DFT results

LDA run on Ca2MgPt4Al3 in #115, neutral vacant Ca site, 40 atoms/cell finished: density of states N(E) averaged over approximately E_F ± 0.4 eV = 0.400 states/eV per atom